r2SCAN+rVV10 with HSE06 band edges run on delta-GeS₂ [I4₁/acd, no. 142], interstitial germanium (remark: further charges may be stable) finished: ZPL for capture of a valence-band hole (initial charge state +1) = 1.92 eV, relaxation energy E_rel (hole capture, initial charge +1) = 0.95 eV, average vibrational quantum for hole capture by a center of charge +1 = 27 meV, lower-bound Huang-Rhys factor for capture of a hole by the defect with charge +1 = 35.6, classical barrier height E_b for nonradiative h⁺ capture at q = +1 = 0.25 eV, luminescence band maximum for radiative capture of a hole by the defect with charge +1 = 0.98 eV